Within r2SCAN, gallium substituted into the Σ9 (221)[1-10] symmetric tilt grain boundary of fcc aluminum (coverage of 1 Ga per 0.48 nm² of grain boundary, strained in tension perpendicular to the boundary at 0 K without Poisson contraction, 80-site bicrystal supercell with a smallest lateral dimension of 5.6 Å and boundaries separated by 14 Å) (remark: not checked against measurements; the boundary with Ga gave way in part first, so it may depend much on the loading steps; too small to tell from the scatter between runs) is found to have a change in ideal tensile strength relative to the clean grain boundary of -3.2 %.

Within PBEsol, thallium substituted into the Σ9 (221)[1-10] symmetric tilt grain boundary of fcc gold (coverage of 1 Tl per 0.51 nm² of grain boundary, strained in tension perpendicular to the boundary at 0 K without Poisson contraction, 76-site bicrystal supercell with a smallest lateral dimension of 5.8 Å and boundaries separated by 13 Å) (remark: not checked against measurements) is found to have a change in ideal tensile strength relative to the clean grain boundary of -22.5 %.